Calculated properties

harmonic transition-state theory on rev-vdW-DF2 run on dissociation of adsorbed cyclo[C(CHCH2)CHCHCHCHCH] into cyclo[C(CHCH)CHCHCHCHCH]* and H* on Mo(321) (remark: this method missed its lab check on barriers) finished: log10 of the forward rate constant in s⁻¹ (200 °C) = 6.2, log10 of the forward rate constant in s⁻¹ (300 °C) = 7.5, log10 of the forward rate constant in s⁻¹ (400 °C) = 8.4, log10 of the backward rate constant in s⁻¹ (300 °C, per site at unit coverages) = 3.8, log10 of the reaction probability per collision from the gas (300 °C) = 0.0
harmonic transition-state theory on rev-vdW-DF2 run on the reaction CCO* → CO* + C* on Ru(0001) (remark: this method missed its lab check on barriers) finished: log10 of the forward rate constant in s⁻¹ (200 °C) = 9.0, log10 of the forward rate constant in s⁻¹ (300 °C) = 9.6, log10 of the forward rate constant in s⁻¹ (400 °C) = 10.0, log10 of the backward rate constant in s⁻¹ (300 °C, per site at unit coverages) = 3.7